Calculated properties

Task: estimate the HSE06 on r²SCAN geometries result for an In atom (bonded to 5 O; 3.60 Å from the defect) at interstitial H (charge -1; as a hydroxyl; nearest metals In at 2.6 Å, In at 2.8 Å, In at 2.8 Å, In at 2.8 Å and Ga at 2.8 Å) in a-In-Ga-O (cation ratio In:Ga = 2:1) (remark: such values missed their lab check, which had only other elements; a learned potential made the glass; metals trap two of the electrons, and in HSE06 such forms are almost never as stable as charge +1; includes a lasting rearrangement of the glass).
Answer: QCC C_Q for In-115 -114 MHz

Task: estimate the r²SCAN with semicore states result for an In atom (bonded to 4 O at 2.03 to 2.15 Å) in a-In-Zn-O (cation ratio In:Zn = 2:1) (defect-free quenched configuration #8) (remark: such values missed their lab check, which had only other elements; a learned potential made the glass).
Answer: QCC C_Q for In-115 -362 MHz

Task: estimate the LAK on r²SCAN geometries result for an In atom (bonded to 6 O at 2.06 to 2.64 Å) in amorphous In2O3 (defect-free, quenched sample 5) (remark: such values missed their lab check, which had only other elements; a learned potential made the glass).
Answer: QCC C_Q for In-115 -346 MHz

Q: What does LAK on r²SCAN geometries give for an In atom (bonded to 6 O; 3.77 Å from the defect) at interstitial H (charge -1; as a hydroxyl; nearest metals In at 2.6 Å, In at 2.7 Å, In at 2.8 Å, Zn at 3.2 Å and In at 3.2 Å) in amorphous In-Ga-Zn oxide (In:Ga:Zn = 4:1:1) (remark: such values missed their lab check, which had only other elements; a learned potential made the glass; it may ionize in a larger cell; metals trap two of the electrons, and in HSE06 such forms are almost never as stable as charge +1)?
A: The QCC C_Q for In-115 is -157 MHz.

Task: estimate the LAK on r²SCAN geometries result for an In atom (bonded to 6 O at 2.10 to 2.26 Å) in a-In–Ga–Zn–O with cation ratio In:Ga:Zn = 3:2:1 (defect-free quenched configuration #7) (remark: such values missed their lab check, which had only other elements; a learned potential made the glass).
Answer: QCC C_Q for In-115 166 MHz

Q: What does LAK on r²SCAN geometries give for an In atom (bonded to 6 O; to 5 O without the defect; 2.70 Å from the defect) at interstitial H (charge +1; as a hydroxyl; nearest metals Zn at 2.5 Å, Zn at 2.5 Å, In at 2.7 Å, In at 2.7 Å and In at 2.8 Å) in a-In-Zn-O (cation ratio In:Zn = 5:1) (remark: such values missed their lab check, which had only other elements; a learned potential made the glass)?
A: The QCC C_Q for In-115 is 212 MHz.

Task: estimate the LAK on r²SCAN geometries result for an In atom (bonded to 6 O; 3.79 Å from the defect) at an O vacancy holding one H (charge -1; as H on metal; the missing O was bonded to 3 Ga; nearest metals Ga at 1.7 Å, Ga at 2.0 Å, Ga at 2.2 Å, Ga at 3.0 Å and Zn at 3.3 Å) in a-InGaZnO₄ (cooling rate 3 K/ps) (remark: such values missed their lab check, which had only other elements; a learned potential made the glass; metals trap two of the electrons, and in HSE06 such forms are almost never as stable as charge +1).
Answer: QCC C_Q for In-115 211 MHz

Q: What does r2SCAN give for an In atom (bonded to 5 O; to 6 O without the defect; 2.87 Å from the defect) at interstitial H (charge -1; as a hydroxyl; nearest metals Zn at 2.4 Å, Zn at 2.7 Å, In at 2.7 Å, In at 2.9 Å and In at 2.9 Å) in amorphous In-Ga-Zn oxide (In:Ga:Zn = 3:1:1) (remark: such values missed their lab check, which had only other elements; a learned potential made the glass; metals trap two of the electrons, and in HSE06 such forms are almost never as stable as charge +1; includes a lasting rearrangement of the glass)?
A: The QCC C_Q for In-115 is 280 MHz and the EFG tensor asymmetry is 0.88.